Computed values

When Fe2Mo3O12 [P-1] is calculated with r2SCAN+U+rVV10, the bulk modulus is 44 GPa.
When ZnGa2GeN4 [I-4] is calculated with r²SCAN, the cell volume per atom is 11 Å^3/atom.
We ran HSE on sodium dititanate [Ima2, no. 46] and found that its computed band gap is 4.0 eV.
We ran HSE06+D3 on indium sulfide bromide [R3m, no. 160] and found that its cell volume per atom is 25 Å^3/atom.
When GdHfTaO₆ [P2₁/c, no. 14] (elements: metals) is calculated with r²SCAN, the energy cost of the most favourable interchange of two atoms of different species is 0.09 eV.
When Ag(BF₄)F₂ [C2/m, no. 12] is calculated with r2SCAN+rVV10, the highest magnetic moment on any atom is 0.64 Bohr magnetons, the saturation magnetic polarisation Js is 0.00 T and the E(lowest non-FM order) − E(FM) is -79 meV per magnetic atom.
We ran r²SCAN on Bi₂Cd₃OF₁₀ [P1, no. 1] and found that its r2SCAN-calculated ε_inf is 3.14.
When Rb₃ScTeO₆ [R3̄c, no. 167] is calculated with r²SCAN, the bulk modulus is 54 GPa.
We ran r2SCAN+rVV10, against HSE06's band edges on interstitial H in orthorhombic PdS2 [Pbca] and found that its donor level below the CBM is 0.47 eV, its acceptor level above the VBM is 0.39 eV, its deepest defect level measured from the nearest band edge is 0.39 eV and its formation energy of H_i⁺ at the VBM relative to H₂ gas is 1.06 eV.
We ran HSE on Pm₂₉CdN₂₉S [C2/m, no. 12] (remark: 4f levels left out) and found that its computed band gap is 0.8 eV.
When LaBiIn₂O₆ [Pmn2₁, no. 31] is calculated with HSE, the ΔEf is -1.9 eV per atom.
We ran r²SCAN on the (11-1) surface of Sr7ZnIr16O48 [Cm] (remark: may be polar) and found that its surface energy σ is 0.8 J m-2.
We ran r2SCAN+U on bismuth cobaltite [P2₁/m, no. 11] and found that its cell volume per atom is 12 Å^3/atom.
When NaCl-type thorium mononitride is calculated with GGA-PBEsol, the ΔEf is -1.7 eV per atom. When it is measured, the formation enthalpy is -391.2 kJ/mol (298 K).
We ran GGA-PBEsol on the (10-12) surface of Mg2Cu3Be [P63/mmc] and found that its work function Φ is 3.8 eV.
When Ba₂AcZr₃AsO₈ [Pmma, no. 51] is calculated with G0W0 from r2SCAN (with r2SCAN's spin-orbit coupling added), the computed min. direct gap (G0W0, incl. SOC) is 2.05 eV and the computed energy of the minimum direct gap above Eg in G₀W₀ with SO coupling is 0.00 eV.